K3Ag3Sb2 (R-3m) | rev-vdW-DF2 (remark: doubtful: it includes the strain energy of another functional's geometry) | heat of formation -0.33 eV atom⁻¹
InAl3As2Sb2 (Cmm2), neutral In vacancy, 32-atom cell | r²SCAN | average displacement of first-nearest-neighbor atoms away from the defect site -0.345 Å | largest displacement magnitude among host-lattice atoms 0.579 Å
Pt3SeS3Te2 (P3m1), neutral Li_i defect, 36-atom cell, from the pure elements | WC (remark: doubtful: it includes the strain energy of another functional's geometry) | formation energy E_f -0.90 eV
ordered Mg0.25Cd0.75Te (Pm), neutral Va_Cd defect (site 1 of 3), 32-atom cell | GGA-PBEsol (remark: doubtful: the moment doesn't fit the electron count, so bands are partly filled on this k-mesh) | total spin magnetic moment of the cell 1.053 μB | max. atomic spin moment ms 0.131 μB
TiPd7 (I4/mmm) | HSE06 | V/N 14.8 Å³/atom
stannite Cu2ZnSnS4, Mn_Cu defect, 1 in 8 | sX-LDA (remark: doubtful: the moment doesn't fit the electron count, so bands are partly filled on this k-mesh) | computed widest gap in the density of states around EF 1.009 eV | computed energy gap between occupied and unoccupied states 0.000 eV | total spin magnetic moment of the cell 4.751 μB | max. atomic spin moment ms 4.641 μB
K2MgZrS4 (P2/m) | r²SCAN | V/N 23.1 Å³/atom
CaCrMnP2 (I-4m2), Na_Ca defect, 1 in 5 | AM05 (remark: doubtful: it includes the strain energy of another functional's geometry) | substitution energy 1.83 eV